SiGeC2, sheet
functional: PBE
mean in-plane Young's modulus of the sheet: 150.7 N/m

Ga6Te5Se, two-dimensional (2D) nanosheet
functional: CHGNet 0.3.0 (machine-learned potential)
mean in-plane Young's modulus of the sheet: 6.87 N/m

InGaTe2, sheet
functional: r2SCAN
mean in-plane Young's modulus of the sheet: 52.47 N/m
energy of mixing from InTe and GaTe as such sheets: 13.16 meV/atom

HAlO2, two-dimensional (2D) nanosheet
functional: r2SCAN+D3(BJ)-ATM
mean in-plane Young's modulus of the sheet: 189.4 N/m